First-principles data

Formula & Symmetry & System & Functional & Remark & Result \\
\hline
tetragonal YRu$_{2}$In$_{2}$C & P4/mmm & - & WC & - & density of states within about 0.2 eV of the Fermi energy 0.549 states/eV per atom \\
trigonal CsScW$_{2}$O$_{8}$ & P$\bar{3}$m1 & - & SG4 & - & mean electronic dielectric constant ε$_{∞}$ 2.975; static refractive index n(0) averaged over directions 1.725; optical birefringence (extraordinary minus ordinary) -0.067 \\
tetragonal Cu$_{2}$CaGeSe$_{4}$ & I$\bar{4}$2m & - & B3PW91 & - & calculated minimum direct energy gap 2.063 eV \\
cubic NbRhCu$_{4}$ & F$\bar{4}$3m & at 6 GPa & HSE12 & - & lowest optical phonon frequency at Γ (imaginary shown as negative) 92.07 cm-1 \\
CsCa2TaO5 & Immm & - & hybrid DFT (HSE06) & without LO-TO splitting & highest optical phonon frequency at Γ 736 cm-1 \\
tetragonal carbon dioxide (CO$_{2}$) & P4$_{2}$/mnm & at 2 GPa & HSE06+D3 & - & lowest optical phonon frequency at Γ (imaginary shown as negative) 114.3 cm-1 \\
monoclinic Sr$_{4}$PN$_{3}$ & Cm & - & r2SCAN+SOC & - & density of states within about 0.4 eV of the Fermi energy 0.522 states/eV per atom \\
monoclinic RbAuICl & Cm & on the lattice of KAuICl & DD-RSH-CAM & - & calculated energy band gap 6.21 eV \\
monoclinic Au$_{2}$Te$_{2}$S & C2/m & - & DFT (r2SCAN) & - & ρ$_{calc}$ 7.946 g cm⁻³; mean nearest-neighbour distance 2.524 Å; cell parameter a 15.20 Å; b lattice parameter 3.997 Å; cell length c 9.649 Å; ∠(a, c) of the conventional cell 103.8 ° \\
monoclinic CsRb$_{2}$InBr$_{3}$Cl & Pm & - & r2SCAN+rVV10 & doubtful & harmonic mean of the directional hole effective masses 2.192 mₑ \\
orthorhombic CaY$_{2}$O$_{4}$ & Cmcm & - & r2SCAN+D3(BJ) & - & static relative permittivity 25.9 \\
tetragonal ordered Mg$_{0.25}$Cd$_{0.5}$Hg$_{0.25}$S & I$\bar{4}$2m & - & mBEEF & - & electron band mass 0.21 mₑ \\
orthorhombic SnPtS$_{2}$Se$_{2}$ & Imm2 & - & DFT (PBEsol) & - & heat of formation -0.41 eV per atom \\
hexagonal Fe$_{3}$Ni$_{3}$Sb$_{2}$As & P$\bar{6}$ & - & PBEsol+DMFT & not the ground state & largest long-lived d-shell local moment in the paramagnetic state 2.101 μ_B; largest instantaneous d-shell magnetic moment 2.491 μ_B \\
rhombohedral ordered Cd$_{0.6}$Mg$_{0.4}$S$_{0.2}$Se$_{0.8}$ & R3m & - & DFT (PBEsol) & doubtful & mean electronic dielectric constant ε$_{∞}$ 6.171; static refractive index n(0) averaged over directions 2.484 \\
orthorhombic Ba$_{2}$Ag$_{6}$SnPb & Amm2 & - & r2SCAN+SOC & doubtful: it includes the strain energy of another functional's geometry & heat of formation -0.26 eV per atom \\